Calculated properties

six-coordinate site of α-AlF₃(011̄2), top Al atom (originally bonded to 6 F) carrying 2 tfac (the surface has 2 F fewer; tfac = trifluoroacetylacetonate), lateral cell area of 1.92 nm²; r2SCAN+rVV10 (remark: a state may be metastable); Al Bader charge 2.65 e; total Bader charge of the ligands -1.68 e; distance the Al atom is displaced outwards -0.16 Å; minimum bond length of the Al atom to the surface 1.77 Å; number of bonds still linking the Al atom to the surface 4